1. ZrNbNO$_{3}$(1 0 0) surface in P2$_{1}$, no. 4, 10.0 Å film: OFR2 ionization potential (IP) 6.75 eV